First-principles data

rev-vdW-DF2 with spin-orbit coupling run on 4-layer stack of H-MoTe2 in AbA BcB CbC AcA stacking, stacking listed bottom to top, anions in uppercase (remark: not checked against measurements) finished: mean electrostatic potential at layer 2's atoms minus layer 1's (from the bottom) = -47.4 mV, mean electrostatic potential at layer 3's atoms minus layer 2's (from the bottom) = 0.0 mV, mean electrostatic potential at layer 4's atoms minus layer 3's (from the bottom) = 47.4 mV
r²SCAN + SOC + Boltzmann transport with a constant mean free path run on La-Rh compound LaRh3 (P63/mmc, no. 194), DFT-r2SCAN optimised crystal structure (remark: the same calculation in r2SCAN missed its lab check) finished: ordinary weak-field Hall coefficient at 295 K (negative if electron-like) (field along a) = -3.60 ×10⁻¹⁰ m³/C, ordinary weak-field Hall coefficient at 295 K (negative if electron-like) (field along c) = 2.99 ×10⁻¹⁰ m³/C, ordinary weak-field Hall coefficient at 295 K (negative if electron-like) (averaged over directions) = -1.41 ×10⁻¹⁰ m³/C
rev-vdW-DF2 run on single phosphorus solute atom on a substitutional site 5.2 Å below the (111) surface of molybdenum (remark: this method missed its lab check on pure metals) finished: substitution energy (P taken from gaseous PH3 minus 3/2 H2, Mo returned to solid Mo) = -0.02 eV
CCSD(T)//ωB97X-D3(BJ) run on gas-phase bond fission of OCH3 yielding CH3 + O, parent molecule: methoxy radical (remark: not checked against measurements) finished: bond dissociation energy at 0 K = 3.77 eV
binary-encounter-Bethe (BEB) theory on Hartree-Fock orbitals with an ωB97M-V threshold run on gaseous ZnCl2(PH3), name: dichloro(phosphine)zinc (remark: not checked against measurements) finished: electron-impact ionization rate coefficient (Maxwellian electrons, kT = 2 eV) = 2.8e-16 m³/s, electron-impact ionization rate coefficient (Maxwellian electrons, kT = 3 eV) = 2.6e-15 m³/s, electron-impact ionization rate coefficient (Maxwellian electrons, kT = 5 eV) = 1.8e-14 m³/s, electron-impact ionization rate coefficient (Maxwellian electrons, kT = 10 eV) = 9.5e-14 m³/s
r²SCAN+rVV10 run on hydroxylated α-cristobalite SiO2(101) (single silanols, 4.9 OH/nm²), C atom (in C2H8GaHfO3; bonded to 3 H and Ga; one of 2 alike) of the adsorbed product of the step Hf-O-H* + GaMe3 → Hf-O-GaMe2* + CH4 (earlier: HfCl4 binds at O-H and loses Cl as HCl, then H2O replaces the grafted group's Cl with OH, releasing HCl (three times)), adsorbate coverage of 0.61 per nm² (remark: the product may have lower forms) finished: bond length C-H = 1.09 Å, bond length C-Ga = 1.95 Å, height above the adsorbate-free surface's top heavy atom = 2.1 Å
r²SCAN+rVV10 on rev-vdW-DF2 geometries run on bare Cu(111) substrate, ordered monolayer of the phosphonic acid C11H25O3P (R-PO(OH)2 → RPO3H* + ½ H2, R = undecyl), 4.55 × 10¹⁴ molecules/cm², 1 per cell (remark: not checked against measurements) finished: reaction energy per molecule (from the uncoated surface and the gas, negative if favourable) = -2.45 eV, work function of the uncoated surface = 4.94 eV
scalar-relativistic r²SCAN run on an isolated pair of neutral Rb and Pb atoms, lowest electronic state found, spin-unrestricted finished: net number of unpaired spins (2.4 Å apart) = 3, net number of unpaired spins (2.6 Å apart) = 3, net number of unpaired spins (2.8 Å apart) = 3
ωB97M-V//ωB97X-D3(BJ) run on the gas-phase dissociative electron attachment e⁻ + SiMe2Br → SiMe2⁻ + Br (remark: not checked against measurements) finished: thermochemical threshold energy at 0 K = 2.60 eV
r2SCAN meta-GGA run on amorphous Ga2O3, O atom (neighbours Ga at 1.84 Å (which has 4 O), Ga at 1.85 Å (4 O), Ga at 1.88 Å (4 O); 3.72 Å from the defect) at an O vacancy holding one H (charge +1; as H on metal; the missing O was bonded to 3 Ga; nearest metals Ga at 1.7 Å, Ga at 1.9 Å, Ga at 2.1 Å, Ga at 3.3 Å and Ga at 3.4 Å) (remark: such values missed their lab check; a learned potential made the glass) finished: quadrupole coupling C_Q of ¹⁷O = 6.36 MHz, field-gradient asymmetry η = 0.24
r²SCAN+rVV10//rev-vdW-DF2 run on NH2NH* dissociation into NH2* and NH* on Ru(10-11) (remark: not checked against measurements) finished: reaction energy (each species adsorbed separately) = -1.95 eV
LAK on r²SCAN geometries run on amorphous InGaZnO4, O atom (bonded to 1 In, 1 Ga and 1 Zn; to 1 In, 1 Ga and 2 Zn without the defect; 2.57 Å from the defect) at an O vacancy (charge +2; the missing O was bonded to 1 In, 1 Ga and 1 Zn; nearest metals In at 2.1 Å, Zn at 2.2 Å, Ga at 2.4 Å, Zn at 2.9 Å and Zn at 3.0 Å) (remark: such values missed their lab check; a learned potential made the glass) finished: quadrupole coupling C_Q of ¹⁷O = 2.07 MHz